First-principles data

PBEsol run on PdGa5 in I4/mcm, neutral Pd-site vacancy, 24-atom cell (remark: doubtful) finished: DOS within ~0.4 eV of EF = 0.311 states/eV per atom